Computed values

Calculations on a shorted Hf₀.₅Zr₀.₅O₂ FeCAP (Pca21 phase, (001) orientation) with RuAl(110) on both sides (8 cation planes thick, ordered alloy, CsCl-type RuAl strained to fit the film, abrupt single-domain model, polarization counted from cubic fluorite, with 1/2 F added for each outermost cation at its top interface) with PBEsol with a finer k-mesh on r²SCAN+rVV10 geometries (remark: not checked against measurements) yield a [E(P↑) − E(P↓)]/A of -0.34 J/m².

Calculations on a (001)-oriented ferroelectric PbZr₀.₅Ti₀.₅O₃ film (P4mm) sandwiched between short-circuited TiN(001) electrodes (16 cation planes thick, ending in (Zr,Ti)O2 below and PbO above, ordered alloy, rock-salt TiN strained to fit the film, abrupt single-domain model) with RPBE on r²SCAN+rVV10 geometries (remark: not checked against measurements; the electrode is strained by up to 5.5%) yield a [E(P↑) − E(P↓)]/A of 0.14 J/m².

Calculations on a metal-ferroelectric-metal stack of (001)-oriented P4mm PbTiO₃ and Ir(001) electrodes at zero bias (film of 16 cation layers, bottom termination TiO₂, top termination PbO, face-centred cubic Ir electrodes matched to the film lattice, ideal abrupt interfaces, single-domain) with RPBE on r²SCAN+rVV10 geometries (remark: not checked against measurements) yield a [E(P↑) − E(P↓)]/A of -2.38 J/m².